Computed values

When the 99Ru Mössbauer spectrum of Ru2CrAl [P4/mmm] is calculated with r²SCAN, the isomer shift against Ru metal (Ru) is -0.16 mm/s, the quadrupole coupling (Ru) is 0.05 mm/s, the field gradient Vzz (Ru) is 0.61 ×10²¹ V/m² and the field gradient's asymmetry (Ru) is 0.00.
When monoclinic KCuHgS2 [P2/c] is calculated with r2SCAN+rVV10, the mean Bader charge (K) is 0.83 e, the mean Bader charge (Cu) is 0.38 e, the mean Bader charge (Hg) is 0.49 e and the mean Bader charge (S) is -0.85 e.
We ran r2SCAN+rVV10 on rhombohedral RbTlGa2Br8 [R-3] and found that its electron mass (in the ab plane) is 0.45 m_e and its electron mass (along c) is 0.70 m_e.
When triclinic C12H18N4O [P-1] is calculated with r2SCAN with spin–orbit coupling, the r2SCAN gap with the coupling is 4.83 eV.